First-principles data

| formula | symmetry | case | method | result |
|---|---|---|---|---|
| AgHgPO4 | No. 7 | - | r2SCAN+D3(BJ)-ATM | electron band mass 0.52 m₀ |
| LiTlCl2 | Cmcm | +1.5% biaxial strain in the (010) plane | HSE | calculated bandgap 4.31 eV |